First-principles data

DFT (PBE) predicts that L10 iron palladium (spin polarization neglected) (remark: doubtful: it includes the strain energy of another functional's geometry) has an energy relative to the ferromagnetic start of 860.2 meV per Fe atom.

DFT (PBE) gives tetragonal As1 Cs1 Fe2 Si1 (space group #107) (spin polarization neglected) (remark: doubtful: it includes the strain energy of another functional's geometry) an energy relative to the ferromagnetic start of 54.18 meV per Fe atom.